Simulation summary

r2SCAN+D3(BJ) gives Ta2PdSe5 (Cmcm) a heat of formation of -0.79 eV/atom.

PET-OMat-S (machine-learned potential) gives WAu7 (Im-3m) a heat of formation of 0.36 eV/atom.

DFT (PBEsol) predicts that FeCo3 (P2/m) has a heat of formation of 0.03 eV/atom.

r2SCAN+SOC gives PbGeSi6C6Sn2 (Pm) (remark: doubtful: it includes the strain energy of another functional's geometry) a heat of formation of 0.27 eV/atom.

DFT-LDA predicts that PdNi (R-3m) has a heat of formation of 0.08 eV/atom.

PBE+D3(BJ) gives Sb2AsPO8 (Pm) a heat of formation of -1.61 eV/atom.

optB88-vdW gives Nb5TeSeS2 (Cm) (remark: doubtful: it includes the strain energy of another functional's geometry) a heat of formation of -0.71 eV/atom.

DFT (PBEsol) gives VMoC2 (R-3m) a heat of formation of -0.25 eV/atom.

vdW-DF2 predicts that CuAgMg2As2 (P-4m2) (remark: doubtful: it includes the strain energy of another functional's geometry) has a heat of formation of -0.19 eV/atom.

PW91 gives BaPb3S2O10 (Cm) a heat of formation of -1.58 eV/atom.

SCAN predicts that Ti3ZrO8 (C2/m) (remark: doubtful: it includes the strain energy of another functional's geometry) has a heat of formation of -3.46 eV/atom.

WC gives HgSb2O6 (P-31m) (remark: doubtful: it includes the strain energy of another functional's geometry) a heat of formation of -1.20 eV/atom.

DFT-LDA predicts that WN (P63mc) has a heat of formation of -0.45 eV/atom. In the lab, WN (δ, WC-type, P-6m2) shows a formation enthalpy of -0.127 eV/atom (298 K).

optB88-vdW predicts that NiCo (R-3m) has a heat of formation of 0.01 eV/atom.

r2SCAN+D3(BJ) predicts that PtTiSe2Te2 (Pm) has a heat of formation of -0.69 eV/atom.

DFT (PBEsol) predicts that InScGeSiO7 (P1) has a heat of formation of -2.49 eV/atom.